DFT results

Within CHGNet 0.3.0 (machine-learned potential), wurtzite AlAs (P63mc) (-0.75% uniaxial strain along [1-100]) is found to have a lowest Γ-point phonon frequency excluding acoustic modes (imaginary reported as negative) of 61.85 cm^-1.
CuAu-I ordered InGaAs2 (P-4m2) was studied in WC, where its energy relative to the P3m1 phase equals -18.20 meV per atom.
Within DFT (PBEsol), Ta4Co6RhCu (Cm) is found to have a total magnetic moment per atom of 0.18 μB per atom.
Within r2SCAN meta-GGA, Zr4WSi5 (R-3m, #166) (at 4 gigapascals) (remark: doubtful) is found to have a density of states within about 0.2 eV of the Fermi energy of 0.280 states/eV per atom.